DFT results

rutile VO2 (P42/mnm, no. 136) | PBE | density of states at the Fermi level: 0.495 states/eV per atom | spin polarisation near the Fermi level: 99.97 % | largest spin moment on one atom: 1.034 μB | energy relative to the I4/m structure: -34.55 meV/atom
YSc2In2N5 (I4mm) | PBE | calculated band gap: 0.64 eV